Within r2SCAN+rVV10, the (10-1) surface of La6As5Te in #12 (La-terminated, with La4As5Te beneath) is found to have a surface formation energy of 0.8 J/m2.

Within r2SCAN+rVV10, C14H16MnN2O6 in P21/c is found to have an exfoliation energy of 21.5 meV/Å², an exfoliation energy of 35 meV atom⁻¹, an interlayer binding energy without relaxation of the isolated layer of 30.3 meV/Å² and an ionization potential (IP) of the isolated layer of 3.61 eV.

The (210) surface of sillimanite (Al2SiO5) in Pnma (ending in half a plane of AlO over half a plane of O, half a plane of O, half a plane of SiO2, half a plane of Al, half a plane of SiO2, half a plane of O, half a plane of O, AlO, Al, half a plane of AlO and O, from the bulk band edges) was studied in DFT (r2SCAN), where its ionization potential (IP) equals 8.0 eV.

The O_{i} defect in monoclinic lanthanum dititanate was studied in r2SCAN with HSE06 band edges, where its charge-state transition level (0/-2) referenced to the VBM equals 2.52 eV and its charge-state transition level (0/-2) under the CBM equals 1.97 eV.

The Al_{Ge} defect in erbium digermanate (Er2Ge2O7) in #92 was studied in r2SCAN with HSE06 band edges (remark: further charges may be stable), where its photoluminescence linewidth at 300 K for recombination of a conduction-band electron with the defect in charge state 0 equals 0.72 eV.

The (112) surface of AlPd5Ge in #123 (terminated by 2 Pd, with PdAlGe beneath) was studied in DFT (r2SCAN), where its electron work function equals 4.8 eV.

TiSb3S8 in #166 was studied in r2SCAN+rVV10, where its N(EF) with SOC equals 0.25 per eV per atom.

Within DFT (r2SCAN), the (0001) surface of silicon hexaboride (SiB6) in #166 (Si-terminated, with 3 B beneath and, on the other side, terminated by 3 B, with 3 B beneath) is found to have a γ_avg of 2.13 J/m2 and a tensile surface stress averaged over both faces and all in-plane directions of -1.7 N/m.